Calculated properties

crystal, space group, case, method, remark, result
PdFe₂Cu₂Ni₂, P-1, -, r2SCAN+rVV10, doubtful: it includes the strain energy of another functional's geometry, mixing energy relative to PdCu₄Ni₂ and PdFe₄Ni₂ in the P-1 structure 6.851 meV atom⁻¹
SrAu₂AgAl₂, P-3m1, -, HSE06, doubtful: it includes the strain energy of another functional's geometry, formation energy -0.52 eV atom⁻¹
BaCaNi₄Ge₂, P-6m2, -, PBEsol, -, "elastic modulus C33 109.7 GPa; elastic modulus C44 14.14 GPa; isotropic Poisson ratio (VRH) 0.314; longitudinal wave velocity of the polycrystalline aggregate 4.430 km s⁻¹; speed of sound (shear waves, polycrystal) 2.307 km s⁻¹; Debye temperature derived from elastic moduli 290.5 K"
HfTa₄Si₃, I4/mcm, "(1 0 1) face, 11.3 Å film", WC, -, vacuum work function 3.87 eV
Ag₂MnSbSe₄, Pmn2₁, "neutral vacancy on the antimony sublattice (V_Sb), 32-atom cell, from the pure elements", LDA, doubtful: it includes the strain energy of another functional's geometry, defect formation energy 2.43 eV
Zr2PdSi2, Immm, "neutral Si vacancy, 35-atom cell, from the pure elements", r2SCAN, -, defect formation energy 2.87 eV
RbKCu₂H₄, F-43m, -, HSE06, -, "isotropic Poisson ratio (VRH) 0.258; longitudinal wave velocity of the polycrystalline aggregate 4.255 km s⁻¹; speed of sound (shear waves, polycrystal) 2.430 km s⁻¹; Debye temperature derived from elastic moduli 328.3 K"
Cu₂HgGeS₃Se, Cm, "arsenic substitutional on selenium (As_Se), 1 in 4", LDA, doubtful: it includes the strain energy of another functional's geometry, substitutional energy 0.92 eV
PdCu₄In, F-43m, "neutral palladium-on-indium antisite defect (Pd_In), 24-atom cell, from the pure elements", OFR2, doubtful: it includes the strain energy of another functional's geometry, defect formation energy 0.40 eV
ScRu4Sn6, I-42m, "(100) surface, 10.2 Å film", BEEF-vdW, doubtful: it includes the strain energy of another functional's geometry, specific surface energy 1.43 J m⁻²
Hf₅ZrSn₂Ge, Amm2, -, r2SCAN, -, DOS near E_F (about ±0.4 eV) 0.422 states/eV per atom
CaLa₂O₂, -, "(101) thin film, about 12 Å thick (on the ordered crystal's own axes), with Pr for the outermost La", SOGGA, doubtful, magnetic moment per atom 0.35 μB per atom
KRbPt₂F₁₂, R-3m, -, PET-MAD-S 1.6 (machine-learned potential), -, K_0 22 GPa
Ag3Cu, P4/nmm, "Au substituting for Cu, 25% Au", WC, -, DOS near E_F (about ±0.4 eV) 0.273 states/eV per atom
Fe₂Pt₃Ni, P4/mmm, -, vdW-DF-C09, -, magnetic moment per atom 1.22 μB per atom
La₂IrSn₈, Cmmm, "bismuth substitutional on tin (Bi_Sn) (site 2 of 3), 1 in 24", r2SCAN, -, a 6.754 angstrom; lattice parameter b 6.761 angstrom; c 12.51 angstrom; mean dopant-site bond length (CN = 12) 3.414 angstrom; relative variation of the volume per atom 0.627 %
IrNi₅, Cm, "(0 1 0) face, 3.8 Å film", PBEsol, -, specific surface energy 2.77 J m⁻²
Hf₃Fe₂Cu, P4/mmm, "platinum substitutional on iron (Pt_Fe), 1 in 8", v2-sregTM, doubtful, net spin magnetisation per cell 1.51 Bohr magnetons; maximum local spin moment 0.791 Bohr magnetons
BaTeSe, Imm2, "neutral selenium-on-tellurium antisite defect (Se_Te) (4-fold site), 36-atom cell", TM, -, DOS near E_F (about ±0.4 eV) 0.182 states/eV per atom
Ta₃Nb₃Ga₂N₂, Cm, -, LDA, -, DOS near E_F (about ±0.4 eV) 0.443 states/eV per atom
LiBeN, P2₁/c, "(0 0 1) face, 11.8 Å film", N12, -, E_vac − E_CBM 3.13 eV
HfCu2, P6/mmm, "(11-20) surface, 10.6 Å film", HSE06, -, vacuum work function 4.11 eV
Sr2Au4AlSn3, P-4m2, "neutral Au vacancy (site 2 of 3), 30-atom cell", BEEF-vdW, -, DOS near E_F (about ±0.4 eV) 0.441 states/eV per atom
Ca₂MgGa₃Al₄, P-4m2, -, r2SCAN+rVV10+SOC, -, DOS near E_F (about ±0.4 eV) 0.249 states/eV per atom